First-principles data

Compound	Theory	Remark	Result
cubic Ti3AlN(110)/monoclinic Nb2Se3(10-1)	r²SCAN+rVV10	-	work of separation 2.74 J/m²; shortest distance across 2.51 Å; contact potential -1.35 eV
Fm-3m CaS(100) on Fm-3m MgO(100)	r²SCAN+rVV10	-	work of separation 0.42 J/m²; shortest distance across 2.63 Å; interface dipole 0.29 eV
ZrNi contact to c-BN(001)	r²SCAN	-	interface energy 2.77 J/m²
Si–HfZnO3 interface	r²SCAN with hybrid band edges	a learned potential made the glass; this method failed its lab check	electron barrier 0.668 eV; hole barrier 3.225 eV
In(101) in contact with InTaO4(−111) (wolframite type)	r²SCAN+rVV10	this method failed a lab check: a work of adhesion's change between two substrates	work of separation 0.76 J/m²; work of adhesion (at most twice the metal's surface energy) 0.76 J/m²; contact angle 63 degrees
LaRh3 contact to 6H-SiC(0001)	r²SCAN	-	interface energy 0.42 J/m²
Al3Zr gate electrode on HfO2	r²SCAN	a learned potential made the glass; this method failed a lab check: effective work function on HfO₂	effective work function 3.451 eV
tetragonal HgCdTe2(100) [zincblende (110)]/orthorhombic K2PtS2(001)	r²SCAN+rVV10	-	work of separation 0.29 J/m²; shortest distance across 3.36 Å; interface dipole 2.13 eV